Computed values

Ti2AlC (P63/mmc), He at a vacancy trap on the Al sublattice by PBEsol on rescaled r2SCAN geometries (remark: not checked against measurements) => log10 of the vacancy-to-host-atom ratio at which half of the helium is trapped at 100 °C -25.3, log10 of the vacancy-to-host-atom ratio at which half of the helium is trapped at 400 °C -14.4, log10 of the vacancy-to-host-atom ratio at which half of the helium is trapped at 800 °C -9.3
HfN (Fm-3m), He at a vacancy trap on the Hf sublattice by RPBE on rescaled r2SCAN geometries (remark: not checked against measurements) => log10 of the vacancy-to-host-atom ratio at which half of the helium is trapped at 100 °C -48.7, log10 of the vacancy-to-host-atom ratio at which half of the helium is trapped at 400 °C -27.2, log10 of the vacancy-to-host-atom ratio at which half of the helium is trapped at 800 °C -17.2
Mo3Si (Pm-3n), He at a vacancy trap on the Mo sublattice by PBEsol on rescaled r2SCAN geometries (remark: not checked against measurements) => log10 of the vacancy-to-host-atom ratio at which half of the helium is trapped at 100 °C -55.2, log10 of the vacancy-to-host-atom ratio at which half of the helium is trapped at 400 °C -30.6, log10 of the vacancy-to-host-atom ratio at which half of the helium is trapped at 800 °C -19.2
Ta2N (P-31m), He at a vacancy trap on the N sublattice, lowest-energy N site by r2SCAN (remark: not checked against measurements) => log10 of the vacancy-to-host-atom ratio at which half of the helium is trapped at 100 °C -16.0, log10 of the vacancy-to-host-atom ratio at which half of the helium is trapped at 400 °C -9.0, log10 of the vacancy-to-host-atom ratio at which half of the helium is trapped at 800 °C -5.7
IrO2 (P42/mnm), He at a vacancy trap on the O sublattice by RPBE on rescaled r2SCAN geometries (remark: not checked against measurements) => log10 of the vacancy-to-host-atom ratio at which half of the helium is trapped at 100 °C -3.8, log10 of the vacancy-to-host-atom ratio at which half of the helium is trapped at 400 °C -2.3, log10 of the vacancy-to-host-atom ratio at which half of the helium is trapped at 800 °C -1.6